DFT results

Within mBJ, cubic ZrI4 in P-43m, #215 (-1% isotropic strain within the (001) plane) (remark: doubtful) is found to have a hole effective mass (harmonic mean over directions) of 1.430 m_e.
Within PBEsol, trigonal ordered Si0.5Ge0.5 in P3m1, #156 (-1% isotropic strain within the (10-10) plane) (remark: doubtful: the gap is so narrow that the bands may be inverted) is found to have a hole effective mass (harmonic mean over directions) of 0.124 m_e.
Within PBEsol, high quartz (SiO2) (uniaxially strained by +2% along [0001], zero transverse strain) (remark: doubtful) is found to have a hole effective mass (harmonic mean over directions) of 2.826 m_e.
Within rSCAN, monoclinic ordered InP0.875As0.125 in Cm, #8 is found to have a hole effective mass (harmonic mean over directions) of 0.172 m_e.
Within PBEsol, monoclinic ordered ScTa0.5Nb0.5O4 in P2, #3 (remark: doubtful) is found to have a hole effective mass (harmonic mean over directions) of 2.661 m_e.
Within PBE, monoclinic ordered In0.5Al0.5BN2 in Pm, #6 ((010)-plane biaxial strain: +3%, cell clamped out of plane) (remark: doubtful: the gap is so narrow that the bands may be inverted) is found to have a hole effective mass (harmonic mean over directions) of 0.248 m_e.
Within PBEsol, a 2D sheet of ordered W0.5Mo0.5S1.5Se0.5 (uniaxial strain εyy = -0.8%, y in-plane and ⊥ shortest lattice vector) is found to have a hole effective mass (harmonic mean over directions) of 0.517 m_e, a strain energy per atom of 0.855 meV/atom and an in-plane uniaxial stress (+ tensile, − compressive) of -1.097 N/m.
Within r2SCAN, rhombohedral ordered Ga0.5Al0.5P in R3m, #160 is found to have a hole effective mass (harmonic mean over directions) of 0.285 m_e.
Within PBE, a sheet of BiSb5Te9 (+2% uniaxial strain along a shortest lattice vector, other dimensions held) is found to have a hole effective mass (harmonic mean over directions) of 0.631 m_e, a strain energy per atom of 2.280 meV/atom and an in-plane uniaxial stress (+ tensile, − compressive) of 1.107 N/m.
Within PBE+D3, Ca2OF2 in Cmmm (at 3 GPa) (remark: doubtful) is found to have a hole effective mass (harmonic mean over directions) of 2.614 m_e.
orthorhombic BiAgK2 in Cmcm, #63 (under uniaxial strain of +0.75% in the [100] direction) was studied in PBEsol, where its hole effective mass (harmonic mean over directions) equals 1.286 m_e.
orthorhombic Ti3SrBa2O9 in Cmmm, #65 was studied in AM05+U (remark: doubtful), where its hole effective mass (harmonic mean over directions) equals 1.095 m_e.